Calculations on Al7P2As2Sb3 (space group R3m) with MACE-MPA-0 (machine-learned potential) yield a shear modulus (Hill average) of 29.55 GPa, a Young's modulus (Hill average) of 77.73 GPa, an elastic constant C11 of 113.7 GPa, an elastic constant C12 of 48.17 GPa, an elastic constant C13 of 46.04 GPa and an elastic constant C33 of 123.5 GPa.